First-principles data

At the EAM (force field) level, CuPd$_{2}$Pt [P4/mmm] (on the lattice of Pd2PtAu) (remark: without LO-TO splitting) shows a highest zone-center phonon of 173 cm-1.